We ran revPBE on In2Ga3P4As (Imm2, no. 44) (biaxial ε∥ = +1.6%, (010) plane) and found that its directional harmonic mean hole mass ⟨1/mh*⟩⁻¹ is 0.134 m0.
When Cd3Zn3SeTe5 (Cm, no. 8) is calculated with revPBE, the directional harmonic mean hole mass ⟨1/mh*⟩⁻¹ is 0.181 m0.